Simulation summary

Formula, System, Functional, Remark, Result
amorphous InGaZnO_x (In/Ga/Zn molar ratio 3/1/2), nearest metal to an H on metal at an O vacancy holding one H (charge +1), HSE06 on r2SCAN geometries, such values missed their lab check; a learned potential made the glass; some sites include a lasting rearrangement of the glass, "mean abs(C_Q) of ⁶⁷Zn for 8 sites with Zn as that atom 18.2 MHz; smallest absolute ⁶⁷Zn quadrupole coupling constant C_Q among 8 sites occupied by Zn 7.4 MHz; ⁶⁷Zn NMR quadrupolar coupling magnitude abs(C_Q), highest of 8 Zn sites 35.0 MHz; standard deviation (1σ) of the magnitude of the ⁶⁷Zn quadrupolar coupling constant C_Q over 8 Zn sites 8.2 MHz"
β-silicon nitride, "N-site S, on the N site with 3 Si neighbours at a mean 1.74 Å, net spin 0 μB at charge -1 and 1 μB at charge -2, in a metastable form at charge -1", hybrid DFT (HSE06), it has rearranged away from the named sites; one charge is never the lowest (negative U); such values missed their lab check, emission linewidth at 0 K for hole capture by the -2 charge state 0.48 eV
amorphous In-Zn oxide (In:Zn = 1:5), "O atom (bonded to 1 In and 3 Zn; 3.85 Å from the defect) at an O vacancy holding one H (charge +1; as H on metal; the missing O was bonded to 4 Zn; nearest metals Zn at 1.8 Å, Zn at 1.8 Å, Zn at 2.4 Å, Zn at 2.9 Å and Zn at 3.1 Å)", LAK on r2SCAN geometries, such values missed their lab check; a learned potential made the glass, ¹⁷O NMR quadrupolar coupling parameter C_Q 1.92 MHz
tetragonal (P42/nmc) ZrO₂ co-doped with 6.25 at.% Ga and 6.25 at.% Nb (cation basis), "stress-free, one quasi-random Zr28Ga2Nb2O64 cell", r2SCAN+rVV10, "the cell is held, and may deform if free", effective polar vibrational mode frequency 193 1/cm
4H-SiC(0001) slab with one H atom bonded to each top-layer Si atom, "O atom (bonded to C and Si of the surface) of adsorbed atomic O, coverage 1.02 per nm²", r2SCAN+rVV10, "at best metastable, as a reacted form is lower; a bond of the surface opens", O(adsorbate)-C(surface) bond distance 1.48 Å; O(adsorbate)-Si(surface) bond distance 1.61 Å; perpendicular height above the outermost heavy atom of the adsorbate-free substrate 0.6 Å
"the aqueous cleavage of the Zn-O bond of Zn(OH)(H2O)2-OZn(OH)(H2O)2 (a cluster model of an oxide of In, Ga, Zn or Sn, such as IGZO or ITO) by HBr", "3 further explicit waters, etchant at 1 mol/L, its parts already together, a path on which the metal first binds the new group", ωB97M-V/SMD//B3LYP-D4, "this method missed its lab check; the metal has fewer neighbors than in many solids, so may react far more easily than its film; the metal may hold too few waters; ωB97M-V's barriers on metals are below measured ones; forms with a further bridge, which can be much lower, were left out", "gas-phase electronic contribution to the activation free energy at 25 °C 30.7 kJ/mol; ΔΔG‡_solv (continuum model, 25 °C) 11.5 kJ/mol; ZPE contribution to ΔG‡ at 25 °C -5.1 kJ/mol; thermal enthalpy contribution to the Gibbs free energy of activation at 25 °C -0.7 kJ/mol; −TΔS‡ at 25 °C 0.6 kJ/mol"
bare Ru(0001), "reaction C5H14NSi* + H2O → SiMe3(NMe2) + OH* at a full inhibitor layer of (dimethylamino)trimethylsilane (bound by SiMe3(NMe2) → SiC5H14N* + ½ H2; 1.9 per nm²), 1.57 nm² cell, gas at 10 Pa", transition-state theory on rev-vdW-DF2//r2SCAN+rVV10, r2SCAN+rVV10 missed its lab check on layers' densities and losses, "Arrhenius activation energy of the reaction from the adsorbed state at 250 °C 0.82 eV; log10(k/s⁻¹) from the adsorbed state at 250 °C 5.3; lg(k_rev/s⁻¹), T = 250 °C 5.6; Arrhenius activation energy for product desorption into the gas phase at 250 °C 0.82 eV; lg(k_des/s⁻¹) for gaseous product desorption, T = 250 °C 10.9; log10 of the reactive sticking coefficient at 250 °C -7.8"
an O vacancy with added H near the interface of amorphous Al2O3 on amorphous In3GaZn2O8, 2.6 Å into the amorphous In3GaZn2O8 from interface 1, hybrid DFT (HSE06), one site in one model; the defect moves or rebonds away from this site; a lower structure may be missing; the passivant doesn't stay bonded at the defect; includes a wider rearrangement of the stack; its depth differs with its charge; not checked against measurements, "Eb(H) referenced to H interstitial 5.3 Å inside a-In₃GaZn₂O₈, bound > 0, EF = EV of a-In₃GaZn₂O₈ -0.04 eV; E_bind (> 0 if bound) relative to interstitial H 5.3 Å into amorphous In₃GaZn₂O₈, EF at mid-gap (a-In₃GaZn₂O₈) -0.04 eV"
amorphous InGaZnO4 (cooled at 270 K/ps), "O atom (bonded to 1 In and 3 Ga; to 1 In and 2 Ga without the defect; 3.15 Å from the defect) at an O vacancy (charge +2; the missing O was bonded to 1 In, 2 Ga and 1 Zn; nearest metals Ga at 2.1 Å, In at 2.2 Å, Ga at 2.3 Å, Zn at 2.4 Å and Ga at 3.6 Å)", HSE06 on r2SCAN geometries, "such values missed their lab check; a learned potential made the glass; the sign means little, as η is near 1", ¹⁷O NMR quadrupolar coupling parameter C_Q -2.69 MHz
amorphous HfO2 with 6.7 OH per nm², "reaction PH2(tBu) → C4H10P* + H* (by P-H scission, with the H going to the surface's O; PH2(tBu) = (tert-butyl)phosphine), 1.19 nm² cell", optB88-vdW//r2SCAN+rVV10, r2SCAN+rVV10 missed its lab check on barriers; one patch of a glass that a learned potential made; other bonds change too, activation barrier from the adsorbed state 1.18 eV; energy of the transition state with respect to the separated reactants 0.10 eV
gaseous SeH(SH), name: hydrido(sulfanyl)selenium, ωB97X-D3(BJ), -, harmonic frequency 1 of 6 (lowest to highest) 412 1/cm; harmonic frequency 2 of 6 (lowest to highest) 440 1/cm; harmonic frequency 3 of 6 (lowest to highest) 814 1/cm; harmonic frequency 4 of 6 (lowest to highest) 879 1/cm; harmonic frequency 5 of 6 (lowest to highest) 2456 1/cm; harmonic frequency 6 of 6 (lowest to highest) 2737 1/cm
"Ge(111), with one Cl on each top Ge atom", "etch step (*Ge)3GeCl + H2O(g) → (*Ge)3Ge(OH) + HCl(g) (H2O replacing Cl), 1.25 nm² cell", RPBE//r2SCAN+rVV10, r2SCAN+rVV10 missed its lab check on barriers, "activation energy from the adsorbed state 1.36 eV; energy of the transition state with respect to the infinitely separated reactants 1.41 eV; ΔE‡_rev (adsorbed products → TS) 1.04 eV; maximum energy increase from any state to any later state along the reaction path, counting desorption 1.41 eV"